Computed values

Crystal  Space group  Case  experimental value  Theory  Remark  Result
Al2PAs  I-42d  -  -  DFT-PBEsol  -  aggregate shear-wave velocity VS 3.730 km s⁻¹; ΘD (elastic) 443.8 K
CaIn2SnO6  R3  +0.75% equibiaxial strain in (10-10)  -  DFT-HSE06  -  calculated minimum direct band gap 3.347 eV
BaSr2CaTe4  P2/m  -  -  DFT-r2SCAN  -  lowest optical-branch frequency at the BZ center (negative for an imaginary mode) 48.64 cm^-1; relative permittivity εr (electronic contribution, averaged over directions) 5.484; directionally averaged long-wavelength refractive index 2.342
ZnV4GaC2  P-6m2  -  -  DFT-PBEsol  -  average volume per atom 12 A^3/atom
Zn5Se3STe  Cm  +1% equibiaxial strain in (001)  -  GW (G₀W₀@HSE06)  -  calculated minimum direct band gap 2.570 eV
lutetium tantalate (LuTaO4)  Cmc21  -  -  SevenNet-l3i5 (machine-learned potential)  -  lowest optical-branch frequency at the BZ center (negative for an imaginary mode) 64.56 cm^-1
Fe2PtPd  P4/mmm  +1.6% equibiaxial strain in (001)  -  DFT-r2SCAN  without LO-TO splitting  maximum zone-center phonon frequency (no LO-TO splitting) 241 cm^-1
Mg2ScCu  I4/mmm  -  -  DFT-PBEsol  -  elastic stiffness coefficient c33 69.14 GPa; elastic stiffness coefficient c44 45.70 GPa; νH 0.272; polycrystalline longitudinal elastic wave velocity vl 5.372 km s⁻¹; aggregate shear-wave velocity VS 3.005 km s⁻¹; ΘD (elastic) 372.3 K
Ti2Au2CuZnAl2  P-4m2  -  -  GAM  -  E_form -0.1 eV atom⁻¹
silver(III) oxide (Ag2O3)  Fdd2  +3% [001] uniaxial strain  -  DFT-HSE06  -  longest Ag bond length in the first coordination shell 2.045 Å; ⟨ε⊥⟩ -0.764 %
InAl3N3As  Pm  at p = 16 GPa  -  DFT-r2SCAN  -  lowest optical-branch frequency at the BZ center (negative for an imaginary mode) 75.30 cm^-1
BeZn5S4Se2  P3m1  -  -  DFT-PBEsol  -  elastic stiffness coefficient c13 43.70 GPa; elastic stiffness coefficient c33 147.5 GPa; elastic stiffness coefficient c44 30.06 GPa; νH 0.299; polycrystalline longitudinal elastic wave velocity vl 5.253 km s⁻¹; aggregate shear-wave velocity VS 2.811 km s⁻¹
kotulskite (PdTe)  P63/mmc  +1% biaxial strain in the (0001) plane  -  PET-OMat-S (machine-learned potential)  without LO-TO splitting  maximum zone-center phonon frequency (no LO-TO splitting) 178 cm^-1
Sn2Ta3SbO12  P1  -  -  DFT-r2SCAN  -  E_form -2.4 eV atom⁻¹
W2MoC2Si  Amm2  -  -  optPBE-vdW  doubtful: it includes the strain energy of another functional's geometry  E_form 0.0 eV atom⁻¹
WAlSeS3  Amm2  -  -  DFT-PBEsol  doubtful: the cells may differ in a second way, such as a distortion that only some of them made, so their differences needn't come from the stated change  DOS within ~0.4 eV of EF 0.382 states/eV per atom
Al2InB2As5  Cm  -  -  DFT-HSE06  -  calculated energy gap 1.0 eV
TiTa4  R-3m  -1.2% equibiaxial strain in (0001)  -  DFT-HSE06  without LO-TO splitting  maximum zone-center phonon frequency (no LO-TO splitting) 184 cm^-1
Ba2MnO2Cl2  I4/mmm  -  -  rVV10  not the ground state  lowest optical-branch frequency at the BZ center (negative for an imaginary mode) 70.30 cm^-1
CsBrF2  R-3m  biaxially strained by +1.5% in the (0001) plane, cell otherwise fixed  -  DFT-PBEsol  -  strain energy per atom 1.019 meV/atom; half-trace of the in-plane stress tensor (compression negative) 0.448 GPa
LiCuS  P63/mmc  -  LiCuS (phase not stated): optical gap 2.0 eV (indirect transition assumed, sputtered film, optical transmission and reflection)  HSE03  -  calculated energy gap 1.8 eV
In2Ga2AsP3  P3m1  -  -  GFN1-xTB (tight binding)  without LO-TO splitting  maximum zone-center phonon frequency (no LO-TO splitting) 360 cm^-1
ScPtPdIn  Imm2  -  -  DFT-HSE06  -  average volume per atom 18 A^3/atom
SrNiZnGa  R3m  -  -  MACE-MPA-0 (machine-learned potential)  -  E_form -0.3 eV atom⁻¹
ZrNbSb  I4/mmm  biaxially strained by +2% in the (100) plane, cell otherwise fixed  -  DFT-HSE06  -  DOS within ~0.2 eV of EF 0.481 states/eV per atom; strain energy per atom 15.32 meV/atom; half-trace of the in-plane stress tensor (compression negative) 5.627 GPa
Mg2SnGeAs4  I-4  -  -  DFT-PBEsol  -  polycrystalline longitudinal elastic wave velocity vl 4.443 km s⁻¹; aggregate shear-wave velocity VS 2.318 km s⁻¹; ΘD (elastic) 260.3 K
YMoB4  P6/mmm  -  -  optB88-vdW  doubtful: it includes the strain energy of another functional's geometry  E_form -0.5 eV atom⁻¹
SrYAuSe3  Cmcm  -  -  PET-OMAD-S (machine-learned potential)  -  E_form -1.5 eV atom⁻¹
NbAu  Pmma  on the lattice of NbPt  -  DFT-r2SCAN  -  bulk resistivity at room temperature 14 uOhm cm
Fe2CoPb  F-43m  -  -  BEEF-vdW  -  lowest optical-branch frequency at the BZ center (negative for an imaginary mode) 146.3 cm^-1
Ga2AlP3  P3m1  +1% equibiaxial strain in (0001)  -  DFT-HSE06  -  calculated minimum direct band gap 2.648 eV
NbCoNiSi2  I-4m2  -  -  r²SCAN+SOC  -  net spin moment 0.2 μ_B/atom